DFT results

At the r2SCAN+rVV10 level, one Ta atom on free-standing monolayer 1H-MoS2 with two S vacancies, one in each face and as close as they can be, at 4% biaxial tension (where it lands) shows a net Bader charge of Ta of 0.79 e, an atomic moment of tantalum by Hirshfeld analysis of 0.04 μB, a spin moment of the whole cell (N↑ − N↓) of 1 μB, a closest Ta–Mo distance of 2.51 Å and a closest Ta–S distance of 2.80 Å.